r2SCAN+rVV10//rev-vdW-DF2 run on the reaction NH2* → NH* + H* on Ni(111) (remark: not checked against measurements) finished: reaction energy (each species adsorbed separately) = -0.31 eV
LAK + Landauer transport run on Cl at the Σ9 (221)[1-10] symmetric tilt grain boundary in fcc Cu, substituting for Cu, 1.3 solute atoms per nm² (remark: the same calculation in r2SCAN missed its lab check on pure metals' clean boundaries; may not be converged) finished: specific resistance added to the clean boundary's = 0.2 fΩ m², specific resistance = 0.453 fΩ m², mean electron reflection probability = 34.0 %, Landauer conductance per area = 0.7509 ×10¹⁵ S/m²
HSE run on monoclinic hafnium oxide (P21/c), Cr atom occupying a Hf lattice site, spin magnetic moments of 3 and 4 μB in charge states -1 and -2, respectively (remark: the host also self-traps holes; such energies were too low in their lab check) finished: vertical emission energy if radiative (hole capture at charge -2) = 2.44 eV
r2SCAN+rVV10 run on antipolar orthorhombic (Pbca) HfO2 with Ga on 18.8% of the cation sites and compensating vacancies on 4.69% of the O sites, stress-free, one quasi-random Hf26Ga6O61 cell finished: volume per cation site = 32.28 Å³
LAK on r2SCAN+rVV10 geometries run on nitrogen-doped 2H-MoS2 (P63/mmc) at a doping concentration of 2.3×10²¹ cm⁻³ (6.25% of S sites), bulk layered compound, periodic impurities in the neutral charge state, lattice vectors from r2SCAN+rVV10 before doping, SOC off (remark: not checked against measurements; its carriers are neither clearly free nor bound) finished: shift on doping of the lowest level into which the conduction band edge splits = 0.066 eV, spectral weight of the lowest level into which the conduction band edge splits = 41 %, shift on doping of the second-lowest level into which the conduction band edge splits = 0.170 eV, spectral weight of the second-lowest level into which the conduction band edge splits = 22 %, shift on doping of the third-lowest level into which the conduction band edge splits = 0.266 eV, spectral weight of the third-lowest level into which the conduction band edge splits = 21 %
DFT-LDA run on anatase TiO2 with 1 Al for Ti and 1 Cl for O in 8 formula units, lowest arrangement found, stress-free, space group P1, the ideal anatase cell's axes a ≤ b, single domain at 0 K and fixed strain (remark: the same calculation in r2SCAN+rVV10 missed its lab check; the cell is polar, so this may be a frozen ferroelectric's response) finished: lowest principal static permittivity = 22.9, middle principal static permittivity = 37.5, highest principal static permittivity = 67.8
optB88-vdW//rev-vdW-DF2 run on the reaction CHOH* → COH* + H* on Si-terminated hexagonal MoSi2(10-11) (remark: the same calculation in rev-vdW-DF2 missed its lab check; the barrier may be too low, as DFT didn't follow the whole path) finished: activation barrier from the adsorbed reactant = 0.79 eV
DD-r2SCAN run on HfZrO4 (Pc), Co on Hf's site, net spin 4 μB at charge -1 and 3 μB at charge -2 (remark: such values missed their lab check) finished: emission width at 0 K (electron capture at charge -1) = 0.58 eV
ωB97M-V/SMD//B3LYP-D4 run on HF-assisted water attack on SiH2(SiH3)–F (molecular model of halogen-etched silicon) with Si–F bond rupture in aqueous solution, explicit solvation by 3 further H2O, 1 mol dm⁻³ etchant, by an associative mechanism (remark: this method missed its lab check) finished: Gibbs energy barrier at 25 °C (largest rise from the reactants or any minimum reached first) = 59.1 kJ/mol, log10 of the Eyring rate per bond in s⁻¹ (25 °C, 1 mol/L of etchant) = 2.4, log10 of the second-order Eyring rate constant per bond in L mol⁻¹ s⁻¹ (25 °C, dilute limit) = 2.4
r²SCAN run on amorphous In-Ga mixed oxide with a molar In-to-Ga ratio of 3:1, In atom (neighbours O at 2.05, 2.13, 2.13, 2.22 and 2.29 Å; nearest metal Ga at 3.27 Å; 2.25 Å from the defect) at an O vacancy (charge +1; the missing O was bonded to 4 In; nearest metals In at 2.2 Å, In at 2.3 Å, In at 2.3 Å, In at 2.4 Å and In at 3.6 Å) (remark: not checked against measurements; a learned potential made the glass; it may ionize in a larger cell; this method's Ga and In couplings were 30 to 70% too small in two measured radicals; the isotropic part lacks core polarization; this form is never the stable one in HSE06) finished: isotropic ¹¹⁵In hyperfine coupling = 548 MHz, principal ¹¹⁵In hyperfine value (smallest in size) = 528 MHz, principal ¹¹⁵In hyperfine value (middle in size) = 531 MHz, principal ¹¹⁵In hyperfine value (largest in size) = 585 MHz
scalar-relativistic CCSD(T) run on K–Sn pair (neutral atoms, isolated), zero of energy at infinitely separated atoms, lowest electronic state obtained (remark: not checked against measurements) finished: interaction energy (0.7 Å apart) = 586.4 eV, interaction energy (0.8 Å apart) = 361.6 eV, interaction energy (0.9 Å apart) = 235.0 eV, interaction energy (1 Å apart) = 158.5 eV, interaction energy (1.1 Å apart) = 109.4 eV, interaction energy (1.2 Å apart) = 76.04 eV
HSE06 on r2SCAN geometries run on an extra Bi atom in organosilicate glass (SiCOH) with one methyl group to each Si, charge 0, mean over cells (remark: not checked against measurements; the glass is a bond-switching model) finished: barrier to migrate 10 Å from its lowest site = 1.56 eV
r2SCAN-D4//ωB97X-D3(BJ) run on gas-phase reaction RuO4 + Si(OH)(OSiH3)3 → RuO3(OSi(OSiH3)3)(OH), second reactant: a molecular model of a lone silanol; surface modeled: silica (remark: not checked against measurements) finished: activation enthalpy at 298 K (from separated reactants, singlet path) = 95.0 kJ/mol
scalar-relativistic CCSD(T) run on H–Ir pair (neutral atoms, isolated), vs. Ecm, classical scattering on the repulsive part of V(r), lowest state found (remark: not checked against measurements) finished: momentum-transfer cross section (at 100 eV) = 1.17 Å², momentum-transfer cross section (at 300 eV) = 0.590 Å², momentum-transfer cross section (at 1000 eV) = 0.231 Å², momentum-transfer cross section (at 3000 eV) = 0.0853 Å²
HSE06 ΔSCF on r2SCAN+rVV10 geometries run on TiO2(001) (anatase, hydroxylated, terminal OH at 4.7 nm⁻²), C atom (in C4H12N, which has no bond to the surface; bonded to 2 H, N and C) of reacted BuNH2 (turned into C4H12N (with H from the slab, with no bond to the surface)), θ = 0.78 nm⁻² (remark: the real surface's full reconstruction is left out; other products may be lower) finished: core-level C 1s binding energy (from the vacuum level of the adsorbate-free surface, calibrated to one measured line) = 292.30 eV
r2SCAN+rVV10 with HSE06 band edges run on h-BN (P63/mmc), interstitial H (remark: the host's gap may be too narrow) finished: transition level above valence band (+1/-1) = 3.02 eV, transition level below conduction band (+1/-1) = 2.49 eV